| crystal | space group | method | result |
|---|---|---|---|
| Nb2BAs | P63/mmc, no. 194 | r²SCAN | electron occupation of the 4d subshell per niobium atom 4.1; centre of gravity of the occupied Nb 4d states with respect to the Fermi energy -2.94 eV; electron occupation of the 2p subshell per boron atom 2.5; centre of gravity of the occupied B 2p states with respect to the Fermi energy -2.90 eV; electron occupation of the 4s subshell per arsenic atom 1.5; centre of gravity of the occupied As 4s states with respect to the Fermi energy -11.59 eV |
| Ti2W | P-3m1 | r²SCAN | reflectance trough wavelength 480 nm; dip reflectivity R_dip 45 % |
| Rb2As2P | Fmmm, no. 69 | r2SCAN+rVV10 | b-axis hole mass mh,b 0.41 m0; hole effective mass along the a axis 0.80 m0; m*h,∥c 1.4 m0 |
| Zn2PbAs2 | P-3m1, no. 164 | r²SCAN | centre of gravity of the occupied As 4s states with respect to the Fermi energy -11.33 eV; electron occupation of the 4p subshell per arsenic atom 4.4; centre of gravity of the occupied As 4p states with respect to the Fermi energy -3.26 eV |
| CaRu2GeN | Cmcm | r²SCAN | Vzz at the Ca nucleus -0.47 ×10²¹ V/m²; asymmetry parameter η of the Ca EFG tensor 0.22; magnitude of CQ(Ca) 0.467 MHz; highest pure quadrupole resonance frequency of calcium 0.100 MHz; Vzz at the Ru nucleus 8.67 ×10²¹ V/m²; asymmetry parameter η of the Ru EFG tensor 0.91 |
| PuTe (plutonium monotelluride) | Fm-3m, no. 225 | r2SCAN+rVV10 | imaginary part of the dielectric constant due to interband transitions at 0.5 eV 33; imaginary part of the dielectric constant due to interband transitions at 0.75 eV 35; imaginary part of the dielectric constant due to interband transitions at 1 eV 17; imaginary part of the dielectric constant due to interband transitions at 1.25 eV 11; imaginary part of the dielectric constant due to interband transitions at 1.5 eV 6.9; imaginary part of the dielectric constant due to interband transitions at 2 eV 5.1 |
| Ba4GeSeBr2 | P2/m, no. 10 | r2SCAN+rVV10 | absorptance averaged over the solar spectrum in the opaque limit 78 %; T_vis of a 10 nm film 65 %; width of the hyperbolic region 0.00 eV; average imaginary part of the interband relative permittivity (800–2500 nm) 4.3 |
| Mg2NiIn2 | Ibam, no. 72 | r²SCAN | volume per atom 20.3 Å^3/atom |
| Tb2Mn3Si5 | P4/mnc | r²SCAN | volume per atom 15.6 Å^3/atom |
| SrLaNi4Si2 | P-6m2, no. 187 | r²SCAN | nearest-neighbour bond length d(Ni–Si) 2.35 Å; nearest-neighbour bond length d(La–Ni) 2.88 Å; nearest-neighbour bond length d(Sr–Ni) 3.02 Å |
| AcRuPN | P4/nmm, no. 129 | r²SCAN | reflectivity at 450 nm 32 %; reflectivity at 550 nm 28 %; reflectivity at 633 nm 30 %; reflectivity at 650 nm 29 % |
| C6H2Br2ClF | P21/c, no. 14 | r2SCAN+rVV10 | electron occupation of the 2p subshell per carbon atom 2.6; band center ε_2p − E_VBM of occupied C states -5.02 eV; electron occupation of the 1s subshell per hydrogen atom 0.7; band center ε_1s − E_VBM of occupied H states -6.00 eV; electron occupation of the 4p subshell per bromine atom 5.0; band center ε_4p − E_VBM of occupied Br states -2.39 eV |